First-principles data

## AgGa<sub>2</sub>LiS<sub>4</sub> [I-4, No. 82]
HSE06 hybrid DFT results
formation energy: -0.91 eV per atom

## alpha-O<sub>2</sub>Te, Ag replacing Te, 1/16 substitution
HSE06 hybrid DFT results
remark: doubtful: it includes the strain energy of another functional's geometry
substitution energy: 5.07 eV

## ScHfP2 [I41/amd], Mo substituting for Hf, 1 in 8
r2SCAN meta-GGA results
substitution energy: 2.93 eV

## AuP<sub>4</sub>Sn<sub>5</sub> [I4/mmm, No. 139]
PET-MAD-S 1.6 (machine-learned potential) results
lowest optical phonon at the zone centre (negative if imaginary): -43.82 cm⁻¹

## Ta2Si [I4/mcm], Re substituting for Si, 1 in 8
r2SCAN+SOC results
substitution energy: 2.04 eV

## (1 0 0) CS<sub>3</sub>Y<sub>4</sub> surface [I4/mmm, No. 139], slab thickness = 13.4 Å
DFT-LDA results
density of states within about 0.2 eV of the Fermi level: 0.364 states/eV per atom

## (1 1 0) RhTi<sub>3</sub>Zn<sub>2</sub> surface [P4mm, No. 99], slab thickness = 4.4 Å
r2SCAN meta-GGA results
mean distance to the nearest neighbour: 2.537 Å
distance between the film's outermost nuclei: 2.890 Å
shortest distance between two atoms: 2.399 Å

## BrI<sub>2</sub>NbO [C2/m, No. 12]
r2SCAN+rVV10 results
lattice constant a: 14.07 Å
lattice constant b: 3.846 Å
lattice constant c: 12.17 Å